DFT results

[r²SCAN+rVV10] RhSi4O10 (P4/ncc): formation enthalpy = -2.4 eV per atom
[LDA] cubic nickel disilicide (Fm-3m, no. 225), (001) in-plane biaxial strain of +1.5%: D(E) averaged from about 0.2 eV below to about 0.2 eV above EF = 0.292 states/eV per atom, average vF = 6.650 10⁵ m/s, strain energy = 2.162 meV per atom, avg. in-plane stress (+ = tension) = 2.201 GPa
[SOGGA] Zr4MoN5 (R-3m): D(E) averaged from about 0.2 eV below to about 0.2 eV above EF = 0.451 states/eV per atom
[r2SCAN] hexagonal Bi2FeNb6 (P-62m, no. 189): D_calc = 10.05 g cm⁻³, average distance from each atom to its closest neighbor = 2.705 Å, cell parameter a = 7.524 Å, lattice parameter c = 3.474 Å, average Nb-site bond length (first coordination sphere) = 3.026 Å